Simulation summary

YRuO4 (space group P21/c) by r²SCAN -> m* of holes at 3° from the c-axis 4.1 m₀, m_h* along b 4.4 m₀, m* of holes at 3° from the normal to (100) 12 m₀
tetragonal Tl3Mn2Cl7 (space group I4/mmm) by r²SCAN+U+rVV10 -> m_h (∥ ab) 9.6 m₀, c-axis hole effective mass 1.9 m₀
SbSe2 (space group C2/m) by r²SCAN+rVV10 -> m_h* along b 0.27 m₀, hole effective mass at 7° from the c* axis 0.47 m₀, m_h at 7° to [100] 2.0 m₀
rhombohedral LiCuNb2O6 (space group R3) by r²SCAN -> m_h (∥ ab) 3.8 m₀